When a S-for-O substitution (S_O) in monoclinic hafnium dioxide (P2_1/c, no. 14) (charge +2, on the O site with 3 Hf at 2.04 to 2.14 Å, atom: S with 1 O at 1.72 Å and 5 Hf at 2.49 to 3.33 Å, part of the defect) is calculated with r2SCAN ΔSCF (remark: such values missed their lab check, which had only other elements), the core-level S 2p binding-energy shift (relative to S on O's site at charge 0) is 3.13 eV, the initial-state part of the S 2p shift (relative to S on O's site at charge 0) is 3.07 eV and the final-state (screening) part of the S 2p shift (relative to S on O's site at charge 0) is 0.06 eV.
When a S-for-O substitution adjacent to H in an interstitial position (S_O–H_i) in alpha-quartz silicon dioxide (P3_221, no. 154) (charge +1, atom: S with 1 H at 1.37 Å, 2 Si at 2.17 to 2.19 Å and 1 O at 2.80 Å, part of the defect) is calculated with PBEsol ΔSCF on r2SCAN geometries (remark: such values missed their lab check, which had only other elements), the core-level S 2p binding-energy shift (relative to S on O's site at charge 0) is 2.86 eV.